the aqueous cleavage of the Si-N bond of SiF2-NH in the ring SiF2NH(SiH2NH) (a cluster model of silicon nitride) by F⁻ (3 further explicit waters, etchant at 1 mol/L, associative path) was studied in ωB97M-V/SMD//B3LYP-D4 (remark: this method missed its lab check; the change with temperature is unreliable; ωB97M-V's Si-N barriers are far below those from measured etch rates), where its Gibbs energy of activation at 80 °C taken as the largest increase from the reactants or any preceding minimum equals 41.1 kJ/mol and its log10 of the Eyring rate constant per bond (s⁻¹) at 80 °C and 1 M etchant equals 6.8.
the aqueous cleavage of the Si-N bond of Si(OSi(OH)3)(OH)2-NHSiH3 (a cluster model of nitride with silica on it) by two HF (3 extra explicit H2O, [preassociated etchant] = 1 M, associative mechanism) was studied in ωB97M-V/SMD//B3LYP-D4 (remark: this method missed its lab check; the change with temperature is unreliable; ωB97M-V's Si-N barriers are far below those from measured etch rates), where its Gibbs energy of activation at 80 °C taken as the largest increase from the reactants or any preceding minimum equals 41.7 kJ/mol and its log₁₀(k_TST/s⁻¹) per bond (80 °C, [preassociated etchant] = 1 M) equals 6.7.
Within ωB97M-V/SMD//B3LYP-D4, the aqueous cleavage of the W-O bond of WO2(OH)-OWO2OH (a cluster model of WO3) by HF (6 further explicit waters, etchant at 1 mol/L, a path on which the metal first binds the new group) (remark: this method missed its lab check; the change with temperature is unreliable; the metal has fewer neighbors than in many solids, so may react far more easily than its film; the metal may hold too few waters; ωB97M-V's barriers on metals are below measured ones; forms with a further bridge, which can be much lower, were left out) is found to have a Gibbs energy of activation at 80 °C taken as the largest increase from the reactants or any preceding minimum of 63.7 kJ/mol and a log10 of the Eyring rate constant per bond (s⁻¹) at 80 °C and 1 M etchant of 3.4.
the SiON wet-etch step in which H3PO4 and H3O⁺ jointly cleave the Si-O bond of the model cluster Si(NH2)2(OH)-OSiH3 in water (3 extra explicit H2O, [preassociated etchant] = 1 M, associative mechanism) was studied in ωB97M-V/SMD//B3LYP-D4 (remark: this method missed its lab check; the change with temperature is unreliable; probably overstates the barrier, as another protonated group would leave first), where its Gibbs energy of activation at 80 °C taken as the largest increase from the reactants or any preceding minimum equals 47.0 kJ/mol, its log₁₀(k_TST/s⁻¹) per bond (80 °C, [preassociated etchant] = 1 M) equals 5.9, its Gibbs energy of activation at 160 °C taken as the largest increase from the reactants or any preceding minimum equals 49.1 kJ/mol and its log₁₀(k_TST/s⁻¹) per bond (160 °C, [preassociated etchant] = 1 M) equals 7.0.
Within ωB97M-V/SMD//B3LYP-D4, the splitting of the germanium model compound GeH2(OH)-GeH3 at the Ge-Ge bond by the NH2O⁻ anion in water (explicit solvation by 3 further H2O, 1 mol dm⁻³ etchant, by an associative mechanism) (remark: this method missed its lab check; the change with temperature is unreliable; ωB97M-V's barriers for Ge and SiGe are far above those from measured etch rates) is found to have a Gibbs energy of activation at 80 °C taken as the largest increase from the reactants or any preceding minimum of 85.3 kJ/mol and a log10 of the Eyring rate constant per bond (s⁻¹) at 80 °C and 1 M etchant of 0.2.
Within ωB97M-V/SMD//B3LYP-D4, aqueous Si-N scission with H2PO4⁻ as the etching species (Si(CH3)3-NHSiH3 cluster for SiCN) (direct mechanism with no adduct intermediate, 3 additional explicit waters, etchant concentration 1 mol/L) (remark: this method missed its lab check; the change with temperature is unreliable; ωB97M-V's Si-N barriers are far below those from measured etch rates) is found to have a Gibbs energy of activation at 80 °C taken as the largest increase from the reactants or any preceding minimum of 95.2 kJ/mol, a log10 of the Eyring rate constant per bond (s⁻¹) at 80 °C and 1 M etchant of -1.2, a Gibbs energy of activation at 160 °C taken as the largest increase from the reactants or any preceding minimum of 110.7 kJ/mol and a log10 of the Eyring rate constant per bond (s⁻¹) at 160 °C and 1 M etchant of -0.4.
Within ωB97M-V/SMD//B3LYP-D4, NH4⁺-assisted Mo–O cleavage by aqueous HF2⁻ in the MoO2(OH)-OMoO2OH model of MoO3 (with 3 extra waters treated explicitly, 1 mol L⁻¹ preassembled etchant, metal first coordinates the incoming group) (remark: this method missed its lab check; the change with temperature is unreliable; a lower path may exist; the metal has fewer neighbors than in many solids, so may react far more easily than its film; the metal may hold too few waters; ωB97M-V's barriers on metals are below measured ones; forms with a further bridge, which can be much lower, were left out) is found to have a Gibbs energy of activation at 80 °C taken as the largest increase from the reactants or any preceding minimum of 42.4 kJ/mol and a log₁₀(k_TST/s⁻¹) per bond (80 °C, [preassociated etchant] = 1 M) of 6.6.
the aqueous-phase Si-Si bond-breaking reaction of HF with SiF3-Si(SiH3)2GeH3 (a model compound for SiGe) (explicit solvation by 3 further H2O, 1 mol dm⁻³ etchant, by an associative mechanism) was studied in ωB97M-V/SMD//B3LYP-D4 (remark: this method missed its lab check; the change with temperature is unreliable; B3LYP-D4 and ωB97M-V disagree, so the saddle may be misplaced), where its Gibbs energy of activation at 80 °C taken as the largest increase from the reactants or any preceding minimum equals 99.1 kJ/mol and its log10 of the Eyring rate constant per bond (s⁻¹) at 80 °C and 1 M etchant equals -1.8.